formula, case, theory, remark, result
an adlayer of OH on Si-terminated NbSi2(10-12), 1.53 nm² cell, r2SCAN+rVV10//rev-vdW-DF2, "not checked against measurements; the surface itself rearranges; at best metastable in rev-vdW-DF2; may be far too high, as forms that rebuild the surface were set aside", "mean formation energy per adsorbate at 19.6 per nm², against H2O(g) and H2(g) -0.96 eV"
gas-phase dissociative ionization e⁻ + Mg(NH2)(OtBu) → Mg(NH2) + OtBu⁺ (rearranged) + 2 e⁻, -, PBE0-D3(BJ)//ωB97X-D3(BJ), not checked against measurements, thermodynamic threshold energy at 0 K 9.83 eV
reaction Rh(CH3C(O)CHC(CH2)O)* → Rh* + CH3C(O)CHC(CH2)O* on Si-terminated MnP-type RhSi(011) (axes b < a < c), -, harmonic transition-state theory on rev-vdW-DF2, this method missed its lab check on barriers, "log₁₀ of the forward rate constant kf (s⁻¹) at 200 °C 1.9; log₁₀ of the forward rate constant kf (s⁻¹) at 300 °C 3.8; log₁₀ of the forward rate constant kf (s⁻¹) at 400 °C 5.2; lg(k_rev/s⁻¹) at 300 °C, site-normalised, unit coverages 3.7"
neutral Ge atom interacting with a neutral Pb atom in vacuum, "lowest-energy state found, μ > 0 for Pb(δ+) polarity", scalar-relativistic r2SCAN, -, dipole at 0.8 Å internuclear separation -1.04 D; dipole at 0.9 Å internuclear separation -1.24 D; dipole at 1 Å internuclear separation -0.35 D; dipole at 1.1 Å internuclear separation 0.16 D; dipole at 1.2 Å internuclear separation 0.43 D; dipole at 1.3 Å internuclear separation 0.58 D